1. AlP0.9375Sb0.0625/GaP on Al0.875Ga0.125P(110): HSE06 with spin–orbit coupling conduction band offset of GaP with respect to AlP₀.₉₃₇₅Sb₀.₀₆₂₅ 0.606 eV, valence band offset of AlP₀.₉₃₇₅Sb₀.₀₆₂₅ with respect to GaP -0.193 eV, computed energy gap of AlP₀.₉₃₇₅Sb₀.₀₆₂₅ 1.790 eV, computed energy gap of GaP 2.204 eV
2. InₓGa₁₋ₓP (x = 0.3125)/InₓGa₁₋ₓAs (x = 0.0625) heterostructure grown on GaAs(001): HSE06 with spin–orbit coupling conduction band offset of In₀.₀₆₂₅Ga₀.₉₃₇₅As with respect to In₀.₃₁₂₅Ga₀.₆₈₇₅P -0.342 eV, valence band offset of In₀.₃₁₂₅Ga₀.₆₈₇₅P with respect to In₀.₀₆₂₅Ga₀.₉₃₇₅As -0.427 eV, computed energy gap of In₀.₃₁₂₅Ga₀.₆₈₇₅P 1.960 eV, computed energy gap of In₀.₀₆₂₅Ga₀.₉₃₇₅As 1.191 eV
3. AlAs₁₋ₓPₓ (x = 0.4375)/AlAs₁₋ₓPₓ (x = 0.9375) heterostructure grown on GaAs₀.₅₆₂₅P₀.₄₃₇₅(001): HSE06 with spin–orbit coupling conduction band offset of AlAs₀.₀₆₂₅P₀.₉₃₇₅ with respect to AlAs₀.₅₆₂₅P₀.₄₃₇₅ -0.206 eV, valence band offset of AlAs₀.₅₆₂₅P₀.₄₃₇₅ with respect to AlAs₀.₀₆₂₅P₀.₉₃₇₅ 0.243 eV, computed energy gap of AlAs₀.₅₆₂₅P₀.₄₃₇₅ 2.012 eV, computed energy gap of AlAs₀.₀₆₂₅P₀.₉₃₇₅ 2.049 eV
4. β-(AlₓIn₁₋ₓ)₂O₃ (x = 0.75)/β-Ga₂O₃ heterostructure grown on β-Ga₂O₃(001): a dielectric-dependent hybrid with spin–orbit coupling conduction band offset of β-Ga₂O₃ with respect to β-Al₁.₅In₀.₅O₃ -0.813 eV, computed energy gap of β-Al₁.₅In₀.₅O₃ 6.107 eV, computed energy gap of β-Ga₂O₃ 5.041 eV
5. HgₓCd₁₋ₓS (x = 0.6875)/HgₓZn₁₋ₓSe (x = 0.5) heterostructure grown on InP(001): HSE06 with spin–orbit coupling conduction band offset of Hg₀.₅Zn₀.₅Se with respect to Hg₀.₆₈₇₅Cd₀.₃₁₂₅S 0.318 eV, valence band offset of Hg₀.₆₈₇₅Cd₀.₃₁₂₅S with respect to Hg₀.₅Zn₀.₅Se -0.286 eV, computed energy gap of Hg₀.₆₈₇₅Cd₀.₃₁₂₅S 0.813 eV, computed energy gap of Hg₀.₅Zn₀.₅Se 0.845 eV
6. Al0.75Ga0.25P/GaP on GaP(110): HSE06 with spin–orbit coupling conduction band offset of GaP with respect to Al₀.₇₅Ga₀.₂₅P 0.453 eV, valence band offset of Al₀.₇₅Ga₀.₂₅P with respect to GaP -0.431 eV, computed energy gap of Al₀.₇₅Ga₀.₂₅P 2.196 eV, computed energy gap of GaP 2.218 eV
7. GaAs₀.₁₈₇₅P₀.₃₁₂₅Sb₀.₅/GaAs₁₋ₓPₓ (x = 0.75) heterostructure grown on GaAs(110): HSE06 with spin–orbit coupling conduction band offset of GaAs₀.₂₅P₀.₇₅ with respect to GaAs₀.₁₈₇₅P₀.₃₁₂₅Sb₀.₅ 0.074 eV, valence band offset of GaAs₀.₁₈₇₅P₀.₃₁₂₅Sb₀.₅ with respect to GaAs₀.₂₅P₀.₇₅ 0.718 eV, computed energy gap of GaAs₀.₁₈₇₅P₀.₃₁₂₅Sb₀.₅ 0.913 eV, computed energy gap of GaAs₀.₂₅P₀.₇₅ 1.704 eV
8. In0.4375Ga0.5625As0.8125P0.1875/In0.625Ga0.375P on GaAs(001): HSE06 with spin–orbit coupling conduction band offset of In₀.₆₂₅Ga₀.₃₇₅P with respect to In₀.₄₃₇₅Ga₀.₅₆₂₅As₀.₈₁₂₅P₀.₁₈₇₅ 0.285 eV, valence band offset of In₀.₄₃₇₅Ga₀.₅₆₂₅As₀.₈₁₂₅P₀.₁₈₇₅ with respect to In₀.₆₂₅Ga₀.₃₇₅P 0.476 eV, computed energy gap of In₀.₄₃₇₅Ga₀.₅₆₂₅As₀.₈₁₂₅P₀.₁₈₇₅ 0.985 eV, computed energy gap of In₀.₆₂₅Ga₀.₃₇₅P 1.745 eV